| Crystal | Space group | System | Functional | Surface energy γ [J m-2] |
|---|---|---|---|---|
| wurtzite CdSe(10-10) slab | P6_3mc, #186 | 7.5 Å thick film | DFT (PBEsol) | 0.30 |
| ordered Cd0.5Zn0.5Te(11-20) slab | P3m1, #156 | 6.8 Å thick film | PET-OMat-S+D3(BJ) (machine-learned potential) | 0.35 |